| Formula | Symmetry | System | Functional | Remark | Result |
|---|---|---|---|---|---|
| Rh3Ti2 | - | (001) film, around 8 angstroms thick, outermost rhodium swapped out for iridium | r2SCAN+SOC | - | E_vac − EF 4.67 eV |
| Sn5NiY3 | P-62m | (10-10) surface plane, 19.9 Å thin film | LDA | - | density of states N(E) averaged over approximately EF ± 0.2 eV 0.562 states/eV per atom |
| ScPS4 (scandium thiophosphate) | P-1 | sheet, 1-layer | HSE06+D3 | - | ionization potential 7.20 eV |
| Zn2Pd8P | P4/mmm | neutral antisite palladium on the zinc sublattice, 44-atom supercell | r²SCAN | - | average outward displacement of the defect's nearest neighbors 0.021 Å; maximum change in position of a host atom 0.046 Å |
| Zn2MgF6 | P-31m | (10-10) surface plane, 4.4 Å thin film | HSEsol | - | calculated bandgap 6.43 eV |
| Rh2AsSb | P21/c | Bi substituting for As, 12.5% Bi | HSE12s | - | density of states N(E) averaged over approximately EF ± 0.4 eV 0.311 states/eV per atom |
| Ga2NiCa | Cmcm | (110) surface plane, 11.2 Å thin film | r2SCAN+SOC | doubtful: it includes the strain energy of another functional's geometry | surface energy 1.27 J m-2 |
| ZnCuTi4 | - | (110) film, around 10 angstroms thick, outermost copper swapped out for silver | PBEsol | doubtful: the cells may be in different spin or electronic states, so their differences needn't come from the stated change | E_vac − EF 4.12 eV |
| Be2GeSiP4 | I-4 | Sb substituting for P, 1 in 16 | revTPSS | doubtful: it includes the strain energy of another functional's geometry | energy of substitution 1.40 eV |
| Hf3ScTe8 | C2/m | sheet, thickness of 2 layers | optB88-vdW | - | density of states N(E) averaged over approximately EF ± 0.2 eV 0.269 states/eV per atom |
| RhRu5Ta6 | C2/m | (110) surface plane, 8.1 Å thin film | HSE06 | doubtful: it includes the strain energy of another functional's geometry | surface energy 3.33 J m-2 |
| IrRu5Nb4 | P-1 | - | PBEsol | without LO-TO splitting | highest phonon wavenumber at q = 0 (without LO–TO splitting) 246 cm^-1 |
| NiIrCr | P21/m | (010) surface plane, 10.4 Å thin film | LDA | - | E_vac − EF 5.53 eV |
| SnGeSiO6 | P312 | - | r2SCAN-L | - | calculated bandgap 2.71 eV |
| ordered BaSe0.5Te0.5 | Pmmn | sulfur at the selenium position, site fraction 1/8 | MS-B86bl | - | calculated maximum bandgap in the neighbourhood of the Fermi energy 2.044 eV; calculated E_gap (HOMO-LUMO) 2.044 eV |
| Ga2Sr5Sb | Fmmm | - | r2SCAN+D3(BJ) | - | density of states N(E) averaged over approximately EF ± 0.4 eV 0.806 states/eV per atom |